AgSn2Sb3 [Cc]
functional: DFT (r2SCAN)
net magnetization: 0.00 μB/atom

Ca7CoNb8F48 [P-1]
functional: DFT (r2SCAN)
remark: the magnetic order is undecided
net magnetization: 0.08 μB/atom

ZrMo2O8 [C2/c]
functional: hybrid DFT (HSE06)
net magnetization: 0.00 μB/atom

ThFeAl4 [Pmma]
functional: DFT (r2SCAN)
remark: the magnetic order is undecided
net magnetization: 0.00 μB/atom

Mg26SnSe27 [Fm-3m]
functional: r2SCANh
net magnetization: 0.00 μB/atom

Ag4Sn [I4/m]
functional: DFT (r2SCAN)
net magnetization: 0.00 μB/atom

Ti5Bi4 [I4/m]
functional: DFT (r2SCAN)
net magnetization: 0.61 μB/atom

stannite copper zinc tin sulphide
functional: r2SCAN+rVV10
net magnetization: 0.00 μB/atom

LaZrTa3O11 [P6_322]
functional: r2SCAN+rVV10
net magnetization: 0.00 μB/atom

EuNiN [P42/mmc]
functional: DFT (r2SCAN)
net magnetization: 2.00 μB/atom

In3AlO6 [R-3]
functional: hybrid DFT (HSE06)
net magnetization: 0.00 μB/atom

Sr3Pd3Sn [Cmcm]
functional: r2SCAN+rVV10
net magnetization: 0.00 μB/atom